DFT-r2SCAN run on LaNi4As3 [P4/mmm] finished: N_5d(E_F) of La in states/(eV·La atom) = 0.67, N_4f(E_F) of La in states/(eV·La atom) = 0.12, N_3d(E_F) of Ni in states/(eV·Ni atom) = 0.88, N_4s(E_F) of As in states/(eV·As atom) = 0.039, N_4p(E_F) of As in states/(eV·As atom) = 0.48
DFT-r2SCAN run on Pd8In2Te [P4/mmm] finished: N_4d(E_F) of Pd in states/(eV·Pd atom) = 0.19, N_5s(E_F) of In in states/(eV·In atom) = 0.11, N_5p(E_F) of In in states/(eV·In atom) = 0.12, N_5s(E_F) of Te in states/(eV·Te atom) = 0.020, N_5p(E_F) of Te in states/(eV·Te atom) = 0.48
DFT-r2SCAN run on Ba2Pt3AuIn4 [P-4m2] finished: N_5d(E_F) of Ba in states/(eV·Ba atom) = 0.51, N_5d(E_F) of Pt in states/(eV·Pt atom) = 0.23, N_5d(E_F) of Au in states/(eV·Au atom) = 0.077, N_5s(E_F) of In in states/(eV·In atom) = 0.075, N_5p(E_F) of In in states/(eV·In atom) = 0.59
DFT-r2SCAN run on Y2RuRhGe2 [Pmc21] finished: N_4d(E_F) of Y in states/(eV·Y atom) = 0.48, N_4d(E_F) of Ru in states/(eV·Ru atom) = 0.57, N_4d(E_F) of Rh in states/(eV·Rh atom) = 0.34, N_4s(E_F) of Ge in states/(eV·Ge atom) = 0.029, N_4p(E_F) of Ge in states/(eV·Ge atom) = 0.33
DFT-r2SCAN run on Hf4Pd15Au [P4/mmm] finished: N_5d(E_F) of Hf in states/(eV·Hf atom) = 0.20, N_4d(E_F) of Pd in states/(eV·Pd atom) = 0.11, N_5d(E_F) of Au in states/(eV·Au atom) = 0.21
DFT-r2SCAN run on LaYNi10 [Pmmm] finished: N_5d(E_F) of La in states/(eV·La atom) = 0.25, N_4f(E_F) of La in states/(eV·La atom) = 0.044, N_4d(E_F) of Y in states/(eV·Y atom) = 0.25, N_3d(E_F) of Ni in states/(eV·Ni atom) = 0.67
DFT-r2SCAN run on Hf2NiAs [P21/m] finished: N_5d(E_F) of Hf in states/(eV·Hf atom) = 0.70, N_3d(E_F) of Ni in states/(eV·Ni atom) = 0.48, N_4s(E_F) of As in states/(eV·As atom) = 0.009, N_4p(E_F) of As in states/(eV·As atom) = 0.071
DFT-r2SCAN run on Cs2Cd3ScF12 [R-3m] finished: N_4d(E_F) of Cd in states/(eV·Cd atom) = 0.17, N_3d(E_F) of Sc in states/(eV·Sc atom) = 0.002, N_2p(E_F) of F in states/(eV·F atom) = 0.13
DFT-r2SCAN run on Ni5PdPt6 [Immm] finished: N_3d(E_F) of Ni in states/(eV·Ni atom) = 1.26, N_4d(E_F) of Pd in states/(eV·Pd atom) = 0.82, N_5d(E_F) of Pt in states/(eV·Pt atom) = 0.57
r2SCAN+rVV10 run on Sr3TaAs4 [Pnma] finished: N_4d(E_F) of Sr in states/(eV·Sr atom) = 0.044, N_5d(E_F) of Ta in states/(eV·Ta atom) = 0.20, N_4s(E_F) of As in states/(eV·As atom) = 0.010, N_4p(E_F) of As in states/(eV·As atom) = 0.10
DFT-r2SCAN run on Mg4Ag2Zn [R-3m] finished: N_4d(E_F) of Ag in states/(eV·Ag atom) = 0.020, N_3d(E_F) of Zn in states/(eV·Zn atom) = 0.004
DFT-r2SCAN run on ZrMo2 [P63/mmc] finished: N_4d(E_F) of Zr in states/(eV·Zr atom) = 0.32, N_4d(E_F) of Mo in states/(eV·Mo atom) = 0.51
DFT-r2SCAN run on Pd5AgP [P4/mmm] finished: N_4d(E_F) of Pd in states/(eV·Pd atom) = 0.27, N_4d(E_F) of Ag in states/(eV·Ag atom) = 0.15, N_3p(E_F) of P in states/(eV·P atom) = 0.41
DFT-r2SCAN run on La2Cu4Ga3Ge [P-4m2] finished: N_5d(E_F) of La in states/(eV·La atom) = 0.90, N_4f(E_F) of La in states/(eV·La atom) = 0.086, N_3d(E_F) of Cu in states/(eV·Cu atom) = 0.14, N_4s(E_F) of Ga in states/(eV·Ga atom) = 0.044, N_4p(E_F) of Ga in states/(eV·Ga atom) = 0.53, N_4s(E_F) of Ge in states/(eV·Ge atom) = 0.039
DFT-r2SCAN run on BaPt2Sn2 [C2/m] finished: N_5d(E_F) of Ba in states/(eV·Ba atom) = 0.30, N_5d(E_F) of Pt in states/(eV·Pt atom) = 0.21, N_5s(E_F) of Sn in states/(eV·Sn atom) = 0.061, N_5p(E_F) of Sn in states/(eV·Sn atom) = 0.35
DFT-r2SCAN run on SrPtZnGa2 [I-4m2] finished: N_4d(E_F) of Sr in states/(eV·Sr atom) = 0.51, N_5d(E_F) of Pt in states/(eV·Pt atom) = 0.35, N_3d(E_F) of Zn in states/(eV·Zn atom) = 0.016, N_4s(E_F) of Ga in states/(eV·Ga atom) = 0.063, N_4p(E_F) of Ga in states/(eV·Ga atom) = 0.53
DFT-r2SCAN run on YCu2Zn3 [P6/mmm] finished: N_4d(E_F) of Y in states/(eV·Y atom) = 1.11, N_3d(E_F) of Cu in states/(eV·Cu atom) = 0.095, N_3d(E_F) of Zn in states/(eV·Zn atom) = 0.010
DFT-r2SCAN run on Na5(CN2)3 [Im-3m] finished: N_2p(E_F) of C in states/(eV·C atom) = 0.004, N_2p(E_F) of N in states/(eV·N atom) = 0.82
DFT-r2SCAN run on CoFeS3 [Cmc21] finished: N_3d(E_F) of Co in states/(eV·Co atom) = 0.62, N_3d(E_F) of Fe in states/(eV·Fe atom) = 0.23, N_3p(E_F) of S in states/(eV·S atom) = 0.11
DFT-r2SCAN run on Cu8Au2Ga [P-1] finished: N_3d(E_F) of Cu in states/(eV·Cu atom) = 0.10, N_5d(E_F) of Au in states/(eV·Au atom) = 0.087, N_4s(E_F) of Ga in states/(eV·Ga atom) = 0.11, N_4p(E_F) of Ga in states/(eV·Ga atom) = 0.46
DFT-r2SCAN run on Y2NiPd3Ga4 [P-4m2] finished: N_4d(E_F) of Y in states/(eV·Y atom) = 0.85, N_3d(E_F) of Ni in states/(eV·Ni atom) = 0.65, N_4d(E_F) of Pd in states/(eV·Pd atom) = 0.27, N_4s(E_F) of Ga in states/(eV·Ga atom) = 0.048, N_4p(E_F) of Ga in states/(eV·Ga atom) = 0.59
r2SCAN+rVV10 run on Ca2Rh [I4/mmm] finished: N_3d(E_F) of Ca in states/(eV·Ca atom) = 0.34, N_4d(E_F) of Rh in states/(eV·Rh atom) = 0.23
DFT-r2SCAN run on CaPdAl5 [P4/mmm] finished: N_3d(E_F) of Ca in states/(eV·Ca atom) = 0.31, N_4d(E_F) of Pd in states/(eV·Pd atom) = 0.12, N_3p(E_F) of Al in states/(eV·Al atom) = 0.23
DFT-r2SCAN run on BaAuZn [C2/m] finished: N_5d(E_F) of Ba in states/(eV·Ba atom) = 0.83, N_5d(E_F) of Au in states/(eV·Au atom) = 0.056, N_3d(E_F) of Zn in states/(eV·Zn atom) = 0.004